First-principles data

Mg2SbAs3 [C2] by HSE => highest zone-centre vibration of the computed cell 282.8 cm⁻¹, energy of mixing from MgAs2 and MgSb2 in the I4122 structure 6.479 meV/atom